{"compound": "MoO2Cl2 adsorbed on bare Ni(100)", "system": "coverage 1.04 per nm², intact", "method": "vdW-DF2", "remark": "at best metastable, as a reacted form is lower in r2SCAN+rVV10", "minimum Mo-Ni distance between adsorbate Mo and surface Ni [Å]": 2.58}